Relaxed structures from a DFT study of a neutral C atom on P's site in clean InP(110)

They can include metastable forms and reference structures, such as a clean host or a free molecule. Learned potentials proposed many of the starting structures, and made any amorphous part.

A slab (CH12In54P53, net moment 1 μB), relaxed in r2SCAN+rVV10 with the first 24 atoms held:
120
Lattice="12.4857 0 0 0 11.7716 0 0 0 30" pbc="T T F"
H 0 1.01 6
H 4.162 1.01 6
H 8.324 1.01 6
H 0 6.896 6
H 4.162 6.896 6
H 8.324 6.896 6
H 2.081 3.589 6.261
H 6.243 3.589 6.261
H 10.405 3.589 6.261
H 2.081 9.475 6.261
H 6.243 9.475 6.261
H 10.405 9.475 6.261
In 0 0 7.429
In 4.162 0 7.429
In 8.324 0 7.429
P 2.081 4.414 7.429
P 6.243 4.414 7.429
P 10.405 4.414 7.429
In 0 5.886 7.429
In 4.162 5.886 7.429
In 8.324 5.886 7.429
P 2.081 10.3 7.429
P 6.243 10.3 7.429
P 10.405 10.3 7.429
P -0.001 1.381 9.542
P 4.162 1.381 9.542
P 8.324 1.382 9.542
In 2.081 2.852 9.462
In 6.243 2.854 9.466
In 10.405 2.854 9.466
P 0 7.269 9.541
P 4.162 7.269 9.541
P 8.324 7.267 9.543
In 2.081 8.74 9.465
In 6.244 8.74 9.465
In 10.404 8.74 9.465
P 2.081 4.318 11.556
P 6.243 4.316 11.565
P 10.405 4.316 11.565
In -0.001 5.788 11.605
In 4.162 5.788 11.605
In 8.324 5.787 11.608
P 2.081 10.203 11.564
P 6.244 10.202 11.565
P 10.403 10.202 11.565
In 4.163 11.673 11.607
In 8.324 11.675 11.608
In 12.484 11.673 11.607
In 2.081 2.849 13.642
P -0.001 1.38 13.675
P 4.163 1.38 13.675
P 8.324 1.382 13.676
In 6.243 2.853 13.658
In 10.405 2.853 13.658
P -0.001 7.267 13.672
P 4.163 7.267 13.672
P 8.324 7.263 13.679
In 2.081 8.736 13.655
In 6.244 8.736 13.657
In 10.403 8.736 13.657
P 2.081 4.32 15.725
In -0.001 5.79 15.745
In 4.163 5.79 15.744
P 2.081 10.205 15.743
P 6.246 10.202 15.747
P 10.401 10.202 15.747
In 4.165 11.672 15.746
In 8.324 11.677 15.748
In 12.483 11.672 15.746
P 6.243 4.317 15.751
P 10.404 4.317 15.751
In 8.324 5.791 15.756
P 4.163 1.379 17.818
P 8.324 1.382 17.822
P 12.484 1.379 17.818
In 2.081 2.85 17.809
In 6.242 2.856 17.849
In 10.405 2.856 17.849
P 4.164 7.277 17.811
P 8.324 7.271 17.83
P 12.483 7.277 17.811
In 2.081 8.747 17.84
In 6.245 8.749 17.849
In 10.403 8.749 17.849
P 2.081 4.311 19.881
P 6.237 4.305 19.946
P 10.41 4.304 19.946
In 0.003 5.797 19.869
In 4.158 5.797 19.87
In 8.324 5.781 19.888
P 2.081 10.189 19.943
In 0.004 11.679 19.888
In 4.158 11.679 19.888
In 8.324 11.675 19.886
P 6.241 10.19 19.955
P 10.407 10.19 19.955
P 0.017 1.399 21.986
P 4.145 1.399 21.986
P 8.324 1.399 21.979
In 2.081 2.908 22.048
P 0.001 7.252 21.98
P 4.161 7.252 21.98
P 8.324 7.258 21.989
In 6.234 2.861 22.092
In 10.414 2.861 22.092
In 2.081 8.724 22.074
In 6.237 8.728 22.094
In 10.41 8.728 22.094
C 2.081 4.494 23.586
In 0.086 5.316 23.626
In 4.076 5.316 23.626
In 0.003 11.258 23.628
In 4.159 11.258 23.628
In 8.324 11.269 23.633
In 8.324 5.379 23.676
P 6.203 4.146 24.319
P 10.445 4.146 24.319
P 2.081 10.02 24.293
P 6.243 10.035 24.302
P 10.404 10.035 24.302

A slab (CH12In54P53, net moment 1 μB), relaxed in r2SCAN+rVV10 with the first 24 atoms held:
120
Lattice="12.4857 0 0 0 11.7716 0 0 0 30" pbc="T T F"
H 0 1.01 6
H 4.162 1.01 6
H 8.324 1.01 6
H 0 6.896 6
H 4.162 6.896 6
H 8.324 6.896 6
H 2.081 3.589 6.261
H 6.243 3.589 6.261
H 10.405 3.589 6.261
H 2.081 9.475 6.261
H 6.243 9.475 6.261
H 10.405 9.475 6.261
In 0 0 7.429
In 4.162 0 7.429
In 8.324 0 7.429
P 2.081 4.414 7.429
P 6.243 4.414 7.429
P 10.405 4.414 7.429
In 0 5.886 7.429
In 4.162 5.886 7.429
In 8.324 5.886 7.429
P 2.081 10.3 7.429
P 6.243 10.3 7.429
P 10.405 10.3 7.429
P 0.001 1.382 9.541
P 4.162 1.383 9.54
P 8.323 1.382 9.541
In 2.081 2.856 9.466
In 6.243 2.856 9.466
In 10.405 2.854 9.466
P 0 7.269 9.54
P 4.162 7.267 9.543
P 8.324 7.269 9.54
In 2.081 8.74 9.465
In 6.242 8.74 9.465
In 10.405 8.741 9.466
P 2.081 4.321 11.562
P 6.243 4.321 11.562
P 10.405 4.318 11.563
In 4.162 5.792 11.615
In 8.325 5.791 11.607
In 12.484 5.791 11.607
P 2.081 10.203 11.562
P 6.243 10.203 11.561
P 10.405 10.207 11.561
In 0.001 11.676 11.609
In 4.162 11.674 11.606
In 8.323 11.676 11.609
P 0.001 1.386 13.674
P 4.162 1.386 13.668
P 8.323 1.386 13.674
In 2.081 2.858 13.657
In 6.242 2.858 13.657
In 10.405 2.857 13.659
P 4.162 7.266 13.686
P 8.327 7.27 13.672
P 12.482 7.27 13.672
In 2.081 8.738 13.655
In 6.243 8.738 13.655
In 10.405 8.748 13.658
P 2.08 4.326 15.741
P 6.244 4.326 15.742
In 8.327 5.796 15.749
In 12.482 5.796 15.749
P 2.08 10.215 15.733
P 6.244 10.215 15.733
P 10.405 10.222 15.742
In 4.162 11.686 15.746
P 10.405 4.313 15.754
In 4.162 5.797 15.774
In 0.004 11.692 15.757
In 8.319 11.692 15.757
P 0.022 1.395 17.831
P 4.162 1.397 17.809
P 8.301 1.395 17.831
P 0.002 7.283 17.807
P 4.162 7.288 17.831
P 8.322 7.283 17.808
In 2.087 8.766 17.839
In 6.237 8.766 17.839
In 10.404 8.754 17.837
In 10.405 2.845 17.856
In 2.098 2.895 17.861
In 6.225 2.895 17.862
P 10.404 4.299 19.94
P 2.131 4.373 19.926
P 6.193 4.372 19.928
In 0.004 5.784 19.867
In 8.319 5.784 19.868
P 10.405 10.225 19.915
In 0.031 11.677 19.897
In 4.162 11.68 19.869
In 8.293 11.677 19.898
In 4.162 6.003 20.044
P 2.102 10.169 19.954
P 6.222 10.17 19.953
C 4.162 7.303 21.85
P 0.05 7.323 21.908
P 8.274 7.323 21.909
P 0.03 1.4 21.988
P 4.162 1.412 21.96
P 8.294 1.4 21.988
In 2.339 8.557 22.027
In 5.986 8.558 22.026
In 10.404 8.741 22.032
In 10.405 2.844 22.092
In 2.099 2.922 22.069
In 6.225 2.922 22.072
In 4.171 5.725 23.358
In 8.337 5.439 23.573
In 12.468 5.44 23.573
In 0.046 11.19 23.567
In 8.278 11.19 23.567
In 4.162 11.258 23.591
P 2.167 4.379 24.167
P 6.159 4.368 24.178
P 2.125 9.95 24.205
P 6.199 9.951 24.205
P 10.405 10.03 24.239
P 10.404 4.205 24.27

A slab (CH12In54P53, net moment 0.8 μB), relaxed in r2SCAN+rVV10 with the first 24 atoms held:
120
Lattice="12.4857 0 0 0 11.7716 0 0 0 30" pbc="T T F"
H 0 1.01 6
H 4.162 1.01 6
H 8.324 1.01 6
H 0 6.896 6
H 4.162 6.896 6
H 8.324 6.896 6
H 2.081 3.589 6.261
H 6.243 3.589 6.261
H 10.405 3.589 6.261
H 2.081 9.475 6.261
H 6.243 9.475 6.261
H 10.405 9.475 6.261
In 0 0 7.429
In 4.162 0 7.429
In 8.324 0 7.429
P 2.081 4.414 7.429
P 6.243 4.414 7.429
P 10.405 4.414 7.429
In 0 5.886 7.429
In 4.162 5.886 7.429
In 8.324 5.886 7.429
P 2.081 10.3 7.429
P 6.243 10.3 7.429
P 10.405 10.3 7.429
P 0 1.385 9.539
P 4.162 1.385 9.539
P 8.324 1.383 9.54
In 2.081 2.86 9.474
In 6.244 2.857 9.467
In 10.404 2.857 9.467
P 0 7.266 9.541
P 4.162 7.266 9.541
P 8.324 7.27 9.539
In 2.081 8.739 9.465
In 6.242 8.741 9.467
In 10.406 8.741 9.467
P 2.081 4.314 11.58
P 6.246 4.32 11.564
P 10.402 4.32 11.564
In 0.001 5.788 11.609
In 4.161 5.788 11.609
In 8.324 5.799 11.61
P 2.081 10.207 11.557
P 6.241 10.207 11.561
P 10.406 10.207 11.561
In 0.001 11.68 11.606
In 4.161 11.68 11.606
In 8.324 11.677 11.606
P 0.001 1.387 13.668
P 4.161 1.387 13.668
P 8.324 1.374 13.676
In 2.081 2.862 13.694
In 6.245 2.855 13.66
In 10.402 2.855 13.66
P 0.001 7.275 13.667
P 4.16 7.275 13.667
P 8.324 7.285 13.672
In 2.081 8.749 13.655
In 6.236 8.753 13.663
In 10.411 8.753 13.663
P 6.236 4.328 15.736
P 10.411 4.328 15.736
In 0.017 5.8 15.743
In 4.144 5.8 15.743
In 8.324 5.789 15.734
P 2.081 10.218 15.739
P 2.081 4.311 15.79
P 6.22 10.214 15.756
P 10.427 10.214 15.756
In 0.016 11.716 15.765
In 4.146 11.716 15.765
In 8.324 11.663 15.752
P 8.324 1.406 17.793
P 0.05 1.457 17.808
P 4.112 1.457 17.808
In 6.232 2.871 17.847
In 10.415 2.871 17.847
P 0.023 7.237 17.834
P 4.139 7.237 17.834
P 8.324 7.281 17.792
In 2.081 8.74 17.827
In 6.217 8.718 17.841
In 10.43 8.718 17.841
In 2.081 3.055 18.068
In 0.261 5.627 19.837
In 3.901 5.627 19.837
In 4.163 11.709 19.835
In 8.324 11.689 19.846
In 12.484 11.709 19.835
C 2.081 4.352 19.854
P 6.19 4.362 19.903
P 10.457 4.362 19.903
In 8.324 5.799 19.855
P 2.081 10.213 19.908
P 6.237 10.21 19.898
P 10.41 10.21 19.898
In 2.081 3.106 21.708
P 8.324 1.423 21.921
P 0.05 1.485 21.871
P 4.112 1.485 21.871
P 0.027 7.262 21.865
P 4.135 7.262 21.865
P 8.324 7.307 21.935
In 6.233 2.89 22.022
In 10.415 2.89 22.022
In 6.209 8.745 22.027
In 10.438 8.745 22.027
In 2.081 8.761 22.064
In 0.031 11.372 23.537
In 4.131 11.372 23.537
In 4.165 5.422 23.578
In 8.324 5.408 23.594
In 12.482 5.422 23.578
In 8.324 11.282 23.562
P 2.081 4.139 24.089
P 6.24 4.18 24.246
P 10.407 4.18 24.246
P 2.081 10.114 24.24
P 6.203 10.104 24.202
P 10.445 10.104 24.202

A slab (CH12In54P53, net moment 0.6 μB), relaxed in r2SCAN+rVV10 with the first 24 atoms held:
120
Lattice="12.4857 0 0 0 11.7716 0 0 0 30" pbc="T T F"
H 0 1.01 6
H 4.162 1.01 6
H 8.324 1.01 6
H 0 6.896 6
H 4.162 6.896 6
H 8.324 6.896 6
H 2.081 3.589 6.261
H 6.243 3.589 6.261
H 10.405 3.589 6.261
H 2.081 9.475 6.261
H 6.243 9.475 6.261
H 10.405 9.475 6.261
In 0 0 7.429
In 4.162 0 7.429
In 8.324 0 7.429
P 2.081 4.414 7.429
P 6.243 4.414 7.429
P 10.405 4.414 7.429
In 0 5.886 7.429
In 4.162 5.886 7.429
In 8.324 5.886 7.429
P 2.081 10.3 7.429
P 6.243 10.3 7.429
P 10.405 10.3 7.429
P 0.001 1.385 9.538
P 4.162 1.386 9.536
P 8.322 1.385 9.538
In 2.082 2.859 9.468
In 6.242 2.859 9.468
In 10.404 2.856 9.465
P 8.326 7.269 9.54
P 12.483 7.269 9.54
In 2.084 8.738 9.466
In 6.24 8.738 9.465
In 10.404 8.746 9.469
P 4.162 7.26 9.553
P 2.082 4.323 11.56
P 6.242 4.323 11.56
P 10.405 4.309 11.566
In 4.162 5.797 11.644
In 8.326 5.789 11.608
In 12.483 5.79 11.607
P 2.083 10.208 11.556
P 6.241 10.208 11.555
P 10.405 10.22 11.56
In 0.008 11.687 11.61
In 4.163 11.682 11.603
In 8.316 11.687 11.611
In 10.405 8.736 13.641
P 0.025 1.387 13.683
P 4.162 1.393 13.664
P 8.299 1.388 13.683
In 10.405 2.834 13.659
In 2.099 2.891 13.677
In 6.225 2.892 13.677
P 0.006 7.275 13.663
P 4.162 7.258 13.72
P 8.318 7.275 13.663
In 2.098 8.746 13.652
In 6.225 8.746 13.652
P 10.405 4.332 15.72
P 2.134 4.391 15.739
P 6.191 4.391 15.739
In 0.01 5.797 15.744
In 8.314 5.797 15.744
P 10.405 10.213 15.719
In 0.03 11.646 15.742
In 8.293 11.645 15.741
In 4.161 11.666 15.722
P 2.106 10.161 15.766
P 6.217 10.161 15.766
In 4.162 6 15.98
P 0.01 1.402 17.771
P 4.162 1.405 17.773
P 8.313 1.402 17.771
In 2.084 2.894 17.802
In 6.239 2.893 17.801
In 10.405 2.862 17.805
P 0.055 7.318 17.775
C 4.162 7.287 17.772
P 8.269 7.318 17.775
In 2.346 8.563 17.805
In 5.977 8.563 17.806
In 10.405 8.738 17.806
In 4.161 6.003 19.571
In 0.008 5.815 19.814
In 8.315 5.814 19.813
P 2.107 10.161 19.834
P 6.217 10.161 19.834
In 0.031 11.656 19.802
In 4.162 11.678 19.826
In 8.294 11.656 19.802
P 10.405 4.336 19.881
P 2.131 4.394 19.853
P 6.192 4.394 19.852
P 10.405 10.212 19.884
P 4.162 7.314 21.814
P 0.024 1.422 21.867
P 4.162 1.425 21.892
P 8.299 1.422 21.867
P 0.003 7.311 21.909
P 8.32 7.311 21.908
In 2.097 2.925 21.979
In 6.227 2.926 21.978
In 10.404 2.869 22.002
In 2.093 8.789 22.017
In 6.23 8.79 22.016
In 10.404 8.779 22.033
In 4.163 5.441 23.489
In 8.329 5.411 23.559
In 12.482 5.411 23.559
In 0.012 11.326 23.559
In 4.162 11.321 23.572
In 8.312 11.325 23.559
P 2.097 4.201 24.201
P 6.228 4.201 24.201
P 10.405 4.164 24.217
P 2.083 10.083 24.233
P 6.241 10.083 24.233
P 10.405 10.11 24.225

A slab (CH12In54P53, net moment 0.5 μB), relaxed in r2SCAN+rVV10 with the first 24 atoms held:
120
Lattice="12.4857 0 0 0 11.7716 0 0 0 30" pbc="T T F"
H 0 1.01 6
H 4.162 1.01 6
H 8.324 1.01 6
H 0 6.896 6
H 4.162 6.896 6
H 8.324 6.896 6
H 2.081 3.589 6.261
H 6.243 3.589 6.261
H 10.405 3.589 6.261
H 2.081 9.475 6.261
H 6.243 9.475 6.261
H 10.405 9.475 6.261
In 0 0 7.429
In 4.162 0 7.429
In 8.324 0 7.429
P 2.081 4.414 7.429
P 6.243 4.414 7.429
P 10.405 4.414 7.429
In 0 5.886 7.429
In 4.162 5.886 7.429
In 8.324 5.886 7.429
P 2.081 10.3 7.429
P 6.243 10.3 7.429
P 10.405 10.3 7.429
P 0.021 1.381 9.547
P 4.162 1.385 9.536
P 8.302 1.381 9.547
In 10.404 2.836 9.459
In 2.098 2.883 9.485
In 6.226 2.883 9.485
P 0.007 7.27 9.534
P 8.316 7.27 9.534
In 2.104 8.737 9.461
In 6.22 8.737 9.46
In 10.404 8.729 9.454
P 4.162 7.242 9.568
P 10.405 4.322 11.538
P 10.405 10.206 11.538
P 2.133 4.38 11.558
P 6.191 4.38 11.557
In 0.01 5.786 11.599
In 8.313 5.786 11.6
P 2.107 10.151 11.584
P 6.217 10.151 11.584
In 0.032 11.636 11.594
In 8.292 11.637 11.595
In 4.163 11.656 11.583
In 4.161 5.987 11.822
P 0.012 1.387 13.629
P 4.162 1.392 13.634
P 8.312 1.388 13.629
In 10.405 2.844 13.615
In 2.084 2.88 13.615
In 6.239 2.88 13.615
P 0.053 7.304 13.63
C 4.161 7.273 13.62
P 8.27 7.305 13.631
In 2.342 8.548 13.616
In 5.979 8.549 13.616
In 10.405 8.724 13.616
In 4.162 6 15.426
P 2.107 10.165 15.638
P 6.216 10.165 15.639
P 10.405 4.337 15.685
P 2.132 4.394 15.663
P 6.193 4.395 15.663
In 0.01 5.803 15.676
In 8.315 5.803 15.675
P 10.404 10.218 15.688
In 0.032 11.65 15.673
In 8.291 11.649 15.672
In 4.161 11.67 15.695
P 0.024 1.409 17.72
P 4.162 1.414 17.743
P 8.299 1.409 17.72
In 2.099 2.914 17.742
In 6.225 2.913 17.741
P 0.006 7.297 17.746
P 4.162 7.281 17.675
P 8.318 7.296 17.745
In 10.405 2.856 17.761
In 2.099 8.77 17.767
In 6.225 8.769 17.768
In 10.405 8.76 17.78
In 4.162 5.824 19.752
In 8.327 5.816 19.801
In 12.483 5.817 19.802
In 0.008 11.719 19.797
In 4.162 11.715 19.809
In 8.317 11.719 19.796
P 2.082 4.337 19.859
P 6.241 4.337 19.858
P 10.405 4.322 19.857
P 2.083 10.227 19.863
P 6.242 10.227 19.862
P 10.405 10.239 19.861
P 0.002 1.426 21.896
P 4.162 1.425 21.903
P 8.321 1.426 21.895
P 4.162 7.31 21.854
P 8.327 7.312 21.89
P 12.482 7.312 21.89
In 2.082 2.903 22.005
In 6.241 2.904 22.004
In 10.404 2.898 22.009
In 2.081 8.783 22
In 6.242 8.784 21.999
In 10.404 8.793 22.001
In 4.163 5.433 23.536
In 8.327 5.428 23.559
In 12.484 5.427 23.56
In 0.003 11.305 23.56
In 4.162 11.303 23.563
In 8.321 11.306 23.56
P 2.086 4.202 24.217
P 6.24 4.202 24.217
P 10.405 4.192 24.225
P 2.081 10.067 24.222
P 6.243 10.067 24.221
P 10.405 10.077 24.223
